Calculated properties

We ran r2SCAN meta-GGA on As$_2$NaO$_7$Y in C2 and found that its calculated E$_{gap}$ is 4.56 eV.